Relaxed structures from a DFT study of CH3N(CH3)CH2CHN(CH3)CH3 adsorbed on Al-terminated NiAl(100)

They can include metastable forms and reference structures, such as a clean host or a free molecule. Learned potentials proposed many of the starting structures, and made any amorphous part.

A slab (Al48C6H15N2Ni36), relaxed in rev-vdW-DF2 with the first 48 atoms held:
107
Lattice="10.3862 0 0 -3.9947 9.5872 0 0 0 25" pbc="T T F"
Al 1.997 0.4 6
Al 5.992 1.198 6
Al -0.399 1.997 6
Al 3.595 2.796 6
Al 7.59 3.595 6
Al 1.198 4.394 6
Al 5.193 5.193 6
Al -1.198 5.992 6
Al 2.796 6.791 6
Al 6.791 7.59 6
Al 0.399 8.389 6
Al 4.394 9.188 6
Ni 0 0 7.44
Ni 3.995 0.799 7.44
Ni 7.989 1.598 7.44
Ni 1.598 2.397 7.44
Ni 5.593 3.196 7.44
Ni -0.799 3.995 7.44
Ni 3.196 4.794 7.44
Ni 7.19 5.593 7.44
Ni 0.799 6.392 7.44
Ni 4.794 7.19 7.44
Ni -1.598 7.989 7.44
Ni 2.397 8.788 7.44
Al 1.997 0.4 8.881
Al 5.992 1.198 8.881
Al -0.399 1.997 8.881
Al 3.595 2.796 8.881
Al 7.59 3.595 8.881
Al 1.198 4.394 8.881
Al 5.193 5.193 8.881
Al -1.198 5.992 8.881
Al 2.796 6.791 8.881
Al 6.791 7.59 8.881
Al 0.399 8.389 8.881
Al 4.394 9.188 8.881
Ni 0 0 10.321
Ni 3.995 0.799 10.321
Ni 7.989 1.598 10.321
Ni 1.598 2.397 10.321
Ni 5.593 3.196 10.321
Ni -0.799 3.995 10.321
Ni 3.196 4.794 10.321
Ni 7.19 5.593 10.321
Ni 0.799 6.392 10.321
Ni 4.794 7.19 10.321
Ni -1.598 7.989 10.321
Ni 2.397 8.788 10.321
Al 2.016 0.41 11.739
Al -1.197 5.968 11.747
Al 6.792 7.552 11.743
Al 5.994 1.212 11.806
Al -0.408 2 11.773
Al 3.612 2.805 11.782
Al 7.578 3.583 11.785
Al 1.194 4.38 11.779
Al 5.194 5.183 11.779
Al 2.8 6.804 11.768
Al 0.414 8.414 11.766
Al 4.357 9.216 11.771
Ni 0.828 6.407 13.143
Ni 4.788 7.222 13.142
Ni -1.616 7.954 13.143
Ni 6.385 9.531 13.126
Ni 4.027 0.831 13.323
Ni 1.652 2.406 13.264
Ni 5.598 3.212 13.323
Ni -0.846 3.978 13.265
Ni 3.154 4.785 13.322
Ni 7.239 5.561 13.315
Ni 7.942 1.599 13.396
Ni 2.384 8.856 13.351
Al 1.957 0.324 14.476
Al -0.332 1.942 14.54
Al 1.129 4.414 14.639
Al 5.178 5.277 14.56
Al -1.126 6.043 14.565
Al 2.798 6.814 14.622
Al 6.779 7.585 14.626
Al 0.368 8.348 14.586
Al 4.448 9.15 14.633
Al 3.578 2.788 14.69
Al 7.625 3.593 14.704
Al 5.948 1.261 14.811
N 3.927 2.353 16.741
H 3.586 0.253 16.766
C 5.443 2.04 16.761
H 5.686 4.194 16.791
N 7.596 3.424 16.864
H 8.005 1.339 17.02
H 2.143 1.256 17.122
H 7.546 5.535 17.119
H -0.967 2.404 17.218
C 6.162 3.302 17.236
H 3.81 4.453 17.223
H -1.214 4.794 17.237
C 3.23 1.159 17.275
C 8.349 2.289 17.448
H 5.578 1.255 17.527
C 8.11 4.67 17.494
H 2.364 3.498 17.553
C 3.463 3.484 17.602
H 6.103 3.416 18.338
H 3.44 1.066 18.356
H 8.207 2.283 18.545
H 3.779 3.339 18.649
H 8 4.603 18.592

A slab (Al48C6H15N2Ni36), relaxed in rev-vdW-DF2 with the first 48 atoms held:
107
Lattice="10.3862 0 0 -3.9947 9.5872 0 0 0 25" pbc="T T F"
Al 1.997 0.4 6
Al 5.992 1.198 6
Al -0.399 1.997 6
Al 3.595 2.796 6
Al 7.59 3.595 6
Al 1.198 4.394 6
Al 5.193 5.193 6
Al -1.198 5.992 6
Al 2.796 6.791 6
Al 6.791 7.59 6
Al 0.399 8.389 6
Al 4.394 9.188 6
Ni 0 0 7.44
Ni 3.995 0.799 7.44
Ni 7.989 1.598 7.44
Ni 1.598 2.397 7.44
Ni 5.593 3.196 7.44
Ni -0.799 3.995 7.44
Ni 3.196 4.794 7.44
Ni 7.19 5.593 7.44
Ni 0.799 6.392 7.44
Ni 4.794 7.19 7.44
Ni -1.598 7.989 7.44
Ni 2.397 8.788 7.44
Al 1.997 0.4 8.881
Al 5.992 1.198 8.881
Al -0.399 1.997 8.881
Al 3.595 2.796 8.881
Al 7.59 3.595 8.881
Al 1.198 4.394 8.881
Al 5.193 5.193 8.881
Al -1.198 5.992 8.881
Al 2.796 6.791 8.881
Al 6.791 7.59 8.881
Al 0.399 8.389 8.881
Al 4.394 9.188 8.881
Ni 0 0 10.321
Ni 3.995 0.799 10.321
Ni 7.989 1.598 10.321
Ni 1.598 2.397 10.321
Ni 5.593 3.196 10.321
Ni -0.799 3.995 10.321
Ni 3.196 4.794 10.321
Ni 7.19 5.593 10.321
Ni 0.799 6.392 10.321
Ni 4.794 7.19 10.321
Ni -1.598 7.989 10.321
Ni 2.397 8.788 10.321
Al 1.195 4.351 11.738
Al 1.997 0.393 11.784
Al 5.982 1.177 11.791
Al -0.398 1.994 11.77
Al 3.598 2.758 11.754
Al 7.591 3.606 11.765
Al 5.203 5.22 11.758
Al -1.227 6.021 11.773
Al 2.814 6.809 11.751
Al 6.793 7.604 11.793
Al 0.401 8.395 11.78
Al 4.4 9.2 11.786
Ni 5.597 3.219 13.131
Ni 3.183 4.745 13.127
Ni 0.809 6.32 13.115
Ni -0.818 4.035 13.171
Ni 0.019 0.012 13.306
Ni 3.945 0.758 13.325
Ni 7.955 1.607 13.299
Ni 1.655 2.37 13.296
Ni 7.183 5.643 13.315
Ni 4.813 7.228 13.298
Ni 2.457 8.807 13.342
Ni -1.637 8.024 13.368
Al -0.406 2.073 14.525
Al 2.776 6.701 14.513
Al 0.453 8.285 14.543
Al 5.949 1.254 14.642
Al 3.659 2.837 14.609
Al 7.57 3.628 14.624
Al 1.197 4.391 14.606
Al 5.15 5.159 14.582
Al -1.149 5.978 14.647
Al 1.981 0.414 14.743
Al 6.767 7.606 14.722
Al 4.429 9.206 14.695
C 6.312 8.156 16.677
N 4.914 8.835 16.728
N 1.978 0.274 16.916
H 4.01 6.913 16.891
H 9.434 1.283 17.044
H 0.737 2.023 17.049
H 4.049 0.73 17.108
H -0.329 8.568 17.072
H 6.157 7.191 17.19
H 2.461 2.305 17.268
H 2.944 8.288 17.308
C 3.968 7.894 17.386
C -0.657 9.55 17.446
C 8.831 0.499 17.516
H 7.788 0.848 17.507
C 1.645 1.606 17.497
C -2.931 8.762 17.477
H -2.263 7.901 17.623
H 4.243 7.771 18.449
H -3.221 9.106 18.488
H 9.153 0.34 18.559
H 1.527 1.519 18.592
H -0.687 9.526 18.55
